Calculated properties

According to optB86b-vdW, TiTaNbRh (P4mm, No. 99) has a DOS within ~0.4 eV of EF of 0.828 states/eV per atom.
At the r2SCAN+rVV10 level, the V(Ni)^{0} defect (12-fold site) in LaNi6Si4 (P-6m2, No. 187) (periodic cell with 33 atoms) shows a DOS within ~0.4 eV of EF of 0.556 states/eV per atom.
At the DFT (PBEsol) level, Mg9LaY2 (C2/m, No. 12) shows a DOS within ~0.4 eV of EF of 0.903 states/eV per atom.
At the DFT (PBEsol) level, MoN (P63/mmc, No. 194) shows a DOS within ~0.4 eV of EF of 0.432 states/eV per atom.